Crystal & System & Theory & Result \\
\hline
Ir(Me-amd)(CO)2 adsorbed on Ir(111) & Me-amd: N,N'-dimethylacetamidinate & rev-vdW-DF2 & zero-point energy change on adsorption -0.02 eV; net Bader charge on the adsorbate 0.00 e; work function change on adsorption (one adsorbate per 1.61 nm²) -1.04 eV; highest harmonic wavenumber of the adsorbate 3063 cm-1 \\
cyclo[CH$_2$CH$_2$CH$_2$CH$_2$CH$_2$CH$_2$CHCH] on Si-terminated IrSi(011) (axes b < a < c) & - & rev-vdW-DF2 & zero-point energy change on adsorption 0.01 eV; net Bader charge on the adsorbate -0.67 e; work function change on adsorption (one adsorbate per 1.57 nm²) -0.36 eV; highest harmonic wavenumber of the adsorbate 2971 cm-1 \\
Ru(EtCp)(dmpd) adsorbed on Ru(10-15) & dmpd: 2,4-dimethylpentadienyl & rev-vdW-DF2 & zero-point energy change on adsorption -0.12 eV; net Bader charge on the adsorbate -0.26 e; work function change on adsorption (one adsorbate per 1.69 nm²) -0.93 eV; highest harmonic wavenumber of the adsorbate 3146 cm-1 \\
MoOCl$_2$/Mo(111) & - & rev-vdW-DF2 & zero-point energy change on adsorption 0.04 eV; net Bader charge on the adsorbate -1.43 e; work function change on adsorption (one adsorbate per 1.2 nm²) 0.40 eV; highest harmonic wavenumber of the adsorbate 510 cm-1 \\